DFT results

tetragonal Y$_{2}$Ba$_{2}$Ge$_{2}$O (#139), (100) surface, 4.6 Å thick layer by HISS -> calculated bandgap 0.16 eV
triclinic RhLa$_{2}$CaS$_{5}$O (#1) by HSE06 (remark: doubtful: the cells may be in different spin or electronic states, so their differences needn't come from the stated change) -> calculated bandgap 0.00 eV
orthorhombic Au$_{4}$Pd$_{3}$ (#71), (010) surface, 3.9 Å thick layer by MS0 -> calculated bandgap 0.00 eV
Fe7Ni3, (100) film, about 13 Å thick ({110} on the underlying cubic axes), with Ru for the outermost Fe by BLYP -> calculated bandgap 0.00 eV
monoclinic In$_{3}$BiSe$_{6}$ (#11) by r²SCAN -> calculated bandgap 1.47 eV
tetragonal Ni$_{2}$ZrSi$_{2}$ (#139), (100) surface, 7.5 Å thick layer by vdW-DF-cx -> calculated bandgap 0.00 eV
rhombohedral PdCoGe$_{2}$Si$_{2}$ (#160), (11$\bar{2}$0) surface, 4.0 Å thick layer by HSE06 -> calculated bandgap 0.00 eV
cubic Cu$_{2}$PdPt (#225), (110) surface, 4.2 Å thick layer by r²SCAN+SOC -> calculated bandgap 0.00 eV
hexagonal Zn$_{3}$AuPt$_{2}$Y$_{3}$ (#189), (10$\bar{1}$0) surface, 12.6 Å thick layer by HSE06 -> calculated bandgap 0.00 eV
monoclinic PdIrSr$_{4}$ (#15), (001) surface, 12.8 Å thick layer by HSE06 -> calculated bandgap 0.00 eV
trigonal PtSnTiSe$_{6}$ (#149), sheet, 4L by rVV10 -> calculated bandgap 0.29 eV
rhombohedral Co$_{6}$Nb$_{2}$Ta$_{5}$ (#166), (10$\bar{1}$1) surface, 4.2 Å thick layer by HSE06 -> calculated bandgap 0.00 eV
monoclinic Pt$_{2}$CoGe$_{4}$ (#12), (010) surface, 8.3 Å thick layer by PBEsol -> calculated bandgap 0.00 eV
triclinic Nb$_{5}$Ta$_{8}$ (#2) by PBEsol -> calculated bandgap 0.00 eV
Mg2Cd2HgS5 (Cm), (010) surface, 8.2 Å film by PBEsol -> calculated bandgap 2.00 eV
orthorhombic RbSb (#19), (001) surface, 12.7 Å thick layer by vdW-DF-cx -> calculated bandgap 0.86 eV [experimental value: bulk RbSb (P212121): band gap = 0.88 eV]
Ba2H3I (P-3m1), (11-20) surface, 8.9 Å film by HSE06 -> calculated bandgap 3.50 eV
rhombohedral germanium telluride (GeTe) (#166), sheet, 3L by rVV10 (remark: doubtful: the gap is so narrow that the bands may be crossed or inverted) -> calculated bandgap 0.06 eV [experimental value: bulk GeTe (amorphous): optical gap = 0.5 eV (300 K, photon energy where absorption coefficient is 100 cm-1, optical absorption)]
Ca5N2SeS (Cm) by HSE06 -> calculated bandgap 2.22 eV
orthorhombic Rb$_{4}$O$_{8}$ICl$_{3}$ (#44) by r²SCAN -> calculated bandgap 1.93 eV
In6P2As3Sb (P2/m) by rMS-RPBEl -> calculated bandgap 0.00 eV
rhombohedral ZnPdF$_{6}$ (#148) by r²SCAN+D3(BJ) -> calculated bandgap 2.19 eV
tetragonal La$_{3}$Si$_{2}$C$_{2}$ (#139), (100) surface, 7.6 Å thick layer by r²SCAN+SOC -> calculated bandgap 0.00 eV
TaNiSi (R-3m), (11-20) surface, 7.7 Å film by HSE06 -> calculated bandgap 0.00 eV
Cu3Si (Pm-3m), (111) surface, 10.4 Å film by HSE06 -> calculated bandgap 0.00 eV
tetragonal Rh$_{2}$FeTi$_{3}$ (#123) by optB88-vdW -> calculated bandgap 0.00 eV
IrNi5Zn6 (Cmmm) by HSE06 -> calculated bandgap 0.00 eV
monoclinic Zr$_{3}$SSe$_{5}$ (#8) by HSE06 -> calculated bandgap 1.08 eV
orthorhombic NiRuTi$_{2}$Ge$_{2}$ (#31), (100) surface, 3.8 Å thick layer by HSE06 -> calculated bandgap 0.00 eV
monoclinic IrSrO$_{4}$ (#15) by PBEsol -> calculated bandgap 0.00 eV
monoclinic Sn$_{4}$Ni$_{2}$Co (#12), (110) surface, 11.3 Å thick layer by HSE03 -> calculated bandgap 0.00 eV
MnFeHfSi2 (I-4m2), (100) surface, 3.7 Å film by r²SCAN -> calculated bandgap 0.00 eV